First-principles data

transfer of one H atom from adsorbed cyclo[C(CHCH2)CHCHCHCH] to the surface, giving cyclo[C(CHCH)CHCHCHCH]*, on the aluminum-terminated (100) facet of RuAl by harmonic transition-state theory on RPBE//rev-vdW-DF2 → log10(kf/s⁻¹) at 200 °C -0.9, log10(kf/s⁻¹) at 300 °C 1.6, log10(kf/s⁻¹) at 400 °C 3.4, lg(k_rev/s⁻¹) at 300 °C, site-normalised, unit coverages 5.4
zirconium mononitride (Fm-3m), Pt diffusion by exchange with a vacancy, N-site substitutional–vacancy pair, vacancy also on the N site by RPBE on r2SCAN geometries (remark: not checked against measurements) → vacancy–solute binding energy, positive for attraction 0.02 eV